the aqueous equilibrium [VOCl(OH)(H2O)3]⁺ + Cl⁻ + H⁺ ⇌ [VOCl2(H2O)3]⁺ + H2O was studied in PBE0-D3(BJ)/SMD//B3LYP-D4 with 12 explicit outer waters (remark: not checked against measurements, and ωB97M-V/SMD's mean absolute error on binding constants is 1.8 log units), where its common logarithm of the reaction equilibrium constant at 25 °C equals -7.2. N_O in amorphous In-Zn oxide (In:Zn = 2:1) (at an O site originally bonded to In at 2.05 Å, In at 2.10 Å, In at 2.20 Å, In at 2.34 Å, Fermi level at the conduction band minimum, against ½N2 and ½O2) was studied in HSE06 hybrid DFT (remark: a learned potential made the glass; not checked against measurements, and a related check on crystals missed; a single hole may be bound too weakly; one site in one model), where its E^f (q = 0) equals 5.16 eV. the gas-phase EI fragmentation SO2F + e⁻ → [SOF]⁺ + O + 2e⁻ was studied in ωB97M-V//ωB97X-D3(BJ) (remark: not checked against measurements), where its thermochemical threshold at 0 K equals 13.33 eV. Within LAK + Boltzmann transport, fcc Rh(110) with one adsorbed Cl atom per cell (123 Å² surface cell) (remark: the same calculation in r2SCAN missed its lab check) is found to have a surface diffuseness 1 − p (0 = fully specular) of 0.600, a dρ/d(1/t) per surface in the thick-film limit, averaged over transport directions of 3.57 μΩ cm nm, a surface-scattering contribution to the resistivity–thickness product per surface, thick-film limit, current along [1-10] of 2.85 μΩ cm nm, a surface-scattering contribution to the resistivity–thickness product per surface, thick-film limit, current along [001] of 4.29 μΩ cm nm, a diffuse-scattering cross-section of a single defect of 9.5 Å² and an increase in ρt over the clean surface, normalized to 1 defect per nm² of 0.56 μΩ cm nm. the gas-phase dissociative ionization e⁻ + Rh(allyl)3 → Rh(allyl)2 + allyl⁺ + 2 e⁻ was studied in B2GP-PLYP-D3(BJ)//ωB97X-D3(BJ) (remark: not checked against measurements), where its thermochemical threshold at 0 K equals 10.44 eV. A Cr substitutional on B (Cr_B) in cubic BAs in F-43m (neutral, 3 unpaired electrons) was studied in PBEsol (partly with r2SCAN force constants) + T-matrix and Boltzmann transport (remark: the same calculation in r2SCAN missed its lab check; leaves out scattering by the defect's spin or reorientation; from a small supercell, whose images affect the defect strongly; rough, as an atom is too loosely held to be harmonic), where its k_L (300 K, defect conc. 1e17 cm⁻³) equals 1200 W/m-K, its lattice component of the thermal conductivity at 300 K with 1 × 10¹⁸ defects per cm³ equals 960 W/m-K, its lattice thermal conductivity at 300 K for a defect concentration of 1 × 10¹⁹ cm⁻³ equals 365 W/m-K, its phonon thermal conductivity at 300 K and a defect density of 1 × 10²⁰ cm⁻³ equals 61.6 W/m-K and its lattice part of the thermal conductivity at 300 K with 1 × 10²¹ defects per cm³ equals 8.10 W/m-K. the fragmentation of adsorbed CHOH into CH and OH adspecies on Si-terminated NbSi2(10-12) was studied in r2SCAN+rVV10//rev-vdW-DF2 (remark: not checked against measurements; the surface itself rearranges), where its surface reaction energy ΔE, each adsorbate in its own cell equals -2.12 eV. Within DFT (PBEsol), an As substitutional on In (As_In) in InP (charge +2) is found to have a direction-independent on-site spring constant k of arsenic of 10.6 eV/Å². Within transition-state theory on ωB97M-V//r2SCAN+rVV10 with a CCSD(T) cluster correction, the etch step (*Si)2(*SiH)GeH + H2O(g) → (*Si)(*SiH)GeH(OH) + *SiH (H2O breaking the Ge-Si back bond) on Si0.5Ge0.5(100)(2×1) with one H per dimer atom (at a site where one Ge atom starts bonded to H at 1.54, Si at 2.40, Si at 2.41, Si at 2.44 Å, 1.22 nm² cell) (remark: r2SCAN+rVV10 missed its lab check on barriers; one random arrangement of the alloy) is found to have a log10 of the reaction rate per free site (s⁻¹) from the gas at 1 Torr and 25 °C of -28.8, a log10 of the reaction rate per free site (s⁻¹) from the gas at 1 Torr and 250 °C of -15.4, a log10 of the reaction rate per free site (s⁻¹) from the gas at 1 Torr and 600 °C of -8.2, a base-10 logarithm of the forward rate constant in s⁻¹ at 25 °C, with the adsorbed state as the initial state of -22.8 and a base-10 logarithm of the forward rate constant in s⁻¹ at 250 °C, with the adsorbed state as the initial state of -8.2. TiBr2(ads) → TiBr(ads) + Br(ads) on Si-terminated C54-phase TiSi2(111) was studied in harmonic transition-state theory on optB88-vdW//rev-vdW-DF2 (remark: the same calculation in rev-vdW-DF2 missed its lab check on barriers), where its log₁₀ of the forward rate constant k_f (s⁻¹) at 200 °C equals 8.7, its log₁₀ of the forward rate constant k_f (s⁻¹) at 300 °C equals 9.4, its log₁₀ of the forward rate constant k_f (s⁻¹) at 400 °C equals 9.8 and its lg(k_rev/s⁻¹) at 300 °C, site-normalised, unit coverages equals 11.0. Within LAK + Landauer transport, the Ir-Ir contact between fcc (111) faces with interfacial B at 6.9 at/nm² (listed from the bottom up, close-packed rows parallel, the two leads twinned) (remark: the same calculation in r2SCAN missed its lab check on sharp joins of pure metals; an idealized interface) is found to have a specific resistance (resistance × area) of 0.843 fΩ m², an average electron reflection coefficient of 61.1 % and a G/A (Landauer) of 0.7244 ×10¹⁵ S/m². Within PBEsol + Boltzmann transport with a constant mean free path, rhombohedral In2Ni3S2 in R-3m (r2SCAN structure) (remark: not checked against measurements) is found to have an orbital magnetoresistance with the field perpendicular to the current (three-axis average, field × mean free path = 100 T nm) of 3.3 %, an orbital magnetoresistance with the field perpendicular to the current (three-axis average, field × mean free path = 1000 T nm) of 67 %, a relative resistivity change from orbital motion in a longitudinal magnetic field, averaged over three axes at Bℓ = 100 T nm of 2.9 % and a relative resistivity change from orbital motion in a longitudinal magnetic field, averaged over three axes at Bℓ = 1000 T nm of 47 %. Within DFT (PBEsol), a W substitutional on Hf (W_Hf) in m-HfO2 (charge +2) is found to have a d_NN(W–O) of 1.88 Å, a spring constant for stretching between tungsten and the closest oxygen atom of 14.8 eV/Å², a W–O distance to the 2nd nearest O atom of 1.90 Å, a W–O stretching force constant for the 2nd nearest O atom of 11.8 eV/Å², a W–O distance (3rd nearest O atom) of 1.99 Å and a k_stretch(W–O) for the 3rd nearest O of 7.7 eV/Å². an isolated Ne⁰–K⁰ atom pair (lowest electronic state found, spin-unrestricted) was studied in scalar-relativistic r2SCAN, where its spin-squared expectation value ⟨S²⟩ at 0.125 Å equals 0.75, its spin-squared expectation value ⟨S²⟩ at 0.15 Å equals 0.75, its spin-squared expectation value ⟨S²⟩ at 0.2 Å equals 0.75, its spin-squared expectation value ⟨S²⟩ at 0.25 Å equals 0.75, its spin-squared expectation value ⟨S²⟩ at 0.3 Å equals 0.79 and its spin-squared expectation value ⟨S²⟩ at 0.35 Å equals 0.80. Within optB88-vdW//rev-vdW-DF2, the reaction AlHF* → AlF* + H* on Al-terminated Al3Ti(110) (remark: this method puts whole depositions too far uphill) is found to have a surface reaction energy ΔE, each adsorbate in its own cell of 0.20 eV. Within ωB97M-V/C-PCM//B3LYP-D4, the aqueous reaction H2O2 + Ga(OH)2(OGa(OH)2(H2O))(H2O) → Ga(OH)2(OOH)(H2O) + Ga(OH)3(H2O) (undissociated molecules at 1 mol/L in pure water, no explicit solvent) (remark: checked against only a few measurements) is found to have a reaction free energy at 25 °C of 57.2 kJ mol⁻¹. The Mn_Cu + N_i defect complex in cubic Cu in Fm-3m (108-site supercell, 3.09 Å apart, sharing 3 host neighbours, N beside 6 Cu) was studied in RPBE on rescaled r2SCAN geometries (remark: not checked against measurements), where its pair binding energy (positive when binding is favorable) equals -0.002 eV. Within HSE06 band edges on the r2SCAN+rVV10 line-up, a wurtzite-phase Al0.67Sc0.33N (0001) layer between two grounded Al-terminated RuAl (001) contacts (8 cation planes thick, ordered alloy with zigzag chains of the rarer cation, CsCl-type RuAl strained to fit the film, abrupt single-domain model) (remark: this method missed its lab check; the electrode is strained by up to 5.5%) is found to have a Φ_n (P pointing away from the interface) of 1.11 eV, a Schottky barrier for electrons Φ_Bn (P toward the contact) of 1.15 eV, a hole barrier height for polarization directed away from the interface of 3.10 eV and an E_F − E_V at the interface that the polarisation points towards of 3.06 eV. Within rev-vdW-DF2//r2SCAN+rVV10, the reaction GeH3SiH3(g) → GeH2SiH3* + H* (dissociative adsorption) at the two atoms of one dimer (bare Si and bare Si) on bare (001) face of silicon in its (2×1) phase (2.36 nm² cell) (remark: not checked against measurements) is found to have an adsorption energy prior to reaction (negative values indicate binding) of -0.71 eV and a reaction energy ΔE_r with respect to the isolated reactants of -2.48 eV. Within DFT-LDA, rutile TiO2 with 1 Sn for Ti in 8 formula units ((110) film clamped to the lattice of MoO2, space group Cm, the ideal rutile cell's axes a ≤ b, single domain at 0 K and fixed strain) (remark: the same calculation in r2SCAN+rVV10 missed its lab check; the cell is polar, so this may be a frozen ferroelectric's response; undoped rutile TiO2 comes out much too soft) is found to have a smallest principal static dielectric constant ε_s,min of 29.9, an intermediate principal static dielectric constant of 69.2 and a largest eigenvalue of the static dielectric tensor of 71.8. Within r2SCAN+rVV10//rev-vdW-DF2, SiF4* → SiF3* + F* on the Si-terminated tetragonal MoSi2(112) surface (remark: not checked against measurements) is found to have a surface reaction energy ΔE, each adsorbate in its own cell of -1.02 eV. gaseous TeI4 (name: tellurium tetraiodide) was studied in binary-encounter-Bethe (BEB) theory on Hartree-Fock orbitals with an ωB97M-V threshold (remark: not checked against measurements), where its σ_ion (total, electron impact, 70 eV) equals 24.8 Å², its σ_ion (total, electron impact, 100 eV) equals 22.5 Å², its σ_ion (total, electron impact, 200 eV) equals 16.2 Å², its σ_ion (total, electron impact, 500 eV) equals 8.78 Å² and its σ_ion (total, electron impact, 1000 eV) equals 5.15 Å². Within LAK on r2SCAN geometries, a Zn atom (bonded to 4 O at 1.92 to 2.09 Å) in amorphous In-Zn oxide (In:Zn = 1:5) (defect-free, quenched sample 1) (remark: such values missed their lab check; a learned potential made the glass) is found to have a ⁶⁷Zn C_Q of 17.2 MHz. antipolar orthorhombic (Pbca) HfO2 with Gd on 12.5% of the cation sites and Nb on 12.5% of the cation sites (stress-free, one quasi-random Hf24Gd4Nb4O64 cell) was studied in DFT-LDA (remark: not checked against measurements), where its relative energy with respect to the ferroelectric Pca2_1 phase equals -13.2 meV per formula unit. the dissociative attachment process e + SiOF → O⁻ + SiF in the gas phase was studied in B2GP-PLYP-D3(BJ)//ωB97X-D3(BJ) (remark: not checked against measurements), where its thermochemical threshold at 0 K equals 4.27 eV. Within ωB97M-V//ωB97X-D3(BJ), the metathesis reaction HfCl4 + Al(C2H5)3 → Hf(C2H5)Cl3 + Al(C2H5)2Cl in the gas phase is found to have an Eckart-barrier tunneling enhancement factor at the highest saddle point at 100 °C of 1, an Eckart-barrier tunneling enhancement factor at the highest saddle point at 200 °C of 1, an Eckart-barrier tunneling enhancement factor at the highest saddle point at 300 °C of 1 and an Eckart-barrier tunneling enhancement factor at the highest saddle point at 400 °C of 1. A Zn atom (bonded to 5 O; 2.61 Å from the defect) at interstitial H (charge -1; as a hydroxyl; nearest metals Zn at 2.5 Å, Zn at 2.6 Å, Ga at 2.7 Å, Zn at 2.8 Å and Ga at 3.2 Å) in a-InGaZnO4 (cooling rate 3 K/ps) was studied in HSE06 on r2SCAN geometries (remark: such values missed their lab check; a learned potential made the glass; metals trap two of the electrons, and in HSE06 such forms are almost never as stable as charge +1; includes a lasting rearrangement of the glass; the sign means little, as η is near 1), where its ⁶⁷Zn C_Q equals -19.8 MHz. A F interstitial defect (F_i) in bixbyite In2O3 in Ia-3 (charge 0, spin 1/2, about C1 symmetry, nucleus: In with 5 O at 2.11 to 2.21 Å and 1 F at 2.12 Å, 3.16 Å from the atom with the most spin) was studied in DD-PBE0 on HSE06 geometries, where its quadrupolar coupling constant C_Q of ¹¹⁵In equals 227 MHz and its net spin within the atom's Voronoi cell equals -0.002 electrons. Within HSE06 on r2SCAN+rVV10 geometries, Hf0.5Zr0.5O2, polar orthorhombic phase (Pca21) ((001) film at -3% biaxial strain, one quasi-random Hf16Zr16O64 cell, uniform polarization reversal with oxygen crossing the cation planes, through Pbcm) (remark: not checked against measurements) is found to have a polarisation switching barrier of 130.0 meV per formula unit. Within HSE06-D3(BJ)//r2SCAN+rVV10, the reaction SiHCl3(g) → SiHCl2* + Cl* (dissociative adsorption; SiHCl2 goes to the C atom and Cl to the Si atom) at two bonded surface atoms (bare Si and bare C) on otherwise H-covered 4H-SiC(11-20) (1.07 nm² cell) (remark: not checked against measurements) is found to have an adsorption energy prior to reaction, negative for binding of -0.71 eV and an energy of reaction, from isolated reactants to product of -2.81 eV. Bis(diethylamino)silane adsorbed on a full inhibitor layer of butanethiol (bound by BuSH → C4H9* + S* + ½ H2; 2.7 per nm²), less one molecule per cell, on pristine W(110) (1.48 nm² cell) was studied in rev-vdW-DF2//r2SCAN+rVV10 (remark: not checked against measurements), where its molecular adsorption energy (negative if bound) equals -2.68 eV. Within r2SCAN+rVV10 on rescaled rev-vdW-DF2 geometries, substitutional N at a site 4.4 Å below the Ru(10-11) surface (N relaxes off the site) (remark: the same calculation in rev-vdW-DF2 missed its lab check on pure metals) is found to have an energy change on replacing one ruthenium atom with nitrogen drawn from gaseous NH3 less 3/2 H2, the removed atom going to solid ruthenium of 4.27 eV.